- hydroxylated monoclinic HfO2(-111), with 2.3 terminal OH and 2.3 bridging OH per nm², after adding 3.1 HF per nm², one impact of a neutral 25 eV Ar atom, normally incident, aimed 0.31 Å from Hf at depth 2.1 Å and 1.68 Å from O at depth 1.6 Å, substrate temperature 0 K, depths relative to the highest substrate atom, negative above it: r2SCAN molecular dynamics (remark: one trajectory, not a mean) gain in potential energy (at 1.2 fs) -0.03 eV, gain in potential energy (at 7.1 fs) -0.07 eV, gain in potential energy (at 13 fs) -0.06 eV, gain in potential energy (at 18.9 fs) 0.70 eV, gain in potential energy (at 26.1 fs) 11.41 eV, gain in potential energy (at 30.1 fs) 20.81 eV
- Si(100)-(2×1), with one H on each dimer atom, after adding 5.1 HF per nm², one impact of a neutral 25 eV Ar atom, normal impact, aimed 0.1 Å from the top Si atom, perpendicular distances of the path 1.17 Å to H 1.0 Å above the top and 1.29 Å to H 0.5 Å above the top, slab temperature 0 K, depth zero at the host's highest atom, positive into the slab, negative above: r2SCAN molecular dynamics (remark: one trajectory, not a mean) gain in potential energy (at 60.7 fs) 8.68 eV, gain in potential energy (at 100.8 fs) 17.62 eV, gain in potential energy (at 181.4 fs) 13.93 eV, gain in potential energy (at 262.3 fs) 13.39 eV, gain in potential energy (at 302.6 fs) 11.00 eV, gain in potential energy (at 384 fs) 11.80 eV